[r²SCAN+D3(BJ)-ATM] PdLi2O2 (Immm), N substitutional on O, with 10% nitrogen: net spin moment of the cell = 1 μB, largest spin moment on one atom = 0.441 μB
[LAK] Mg2SnGeO6 (R3), Sb substituting for Sn, 1 in 4: net spin moment of the cell = 1 μB, largest spin moment on one atom = 0.245 μB
[PBE+D2] 4H-ZnS (P63mc), neutral Zn vacancy (site 2 of 2), 32-atom simulation cell, +1.6% equibiaxial strain parallel to (0001) (remark: doubtful: the moment doesn't fit the electron count, so bands are partly filled on this k-mesh): net spin moment of the cell = 0.590 μB, largest spin moment on one atom = 0.093 μB
[DFT-PBEsol] Na2GaAlO4 (Pc), neutral Ga vacancy, 32-atom cell: net spin moment of the cell = 3 μB, largest spin moment on one atom = 0.545 μB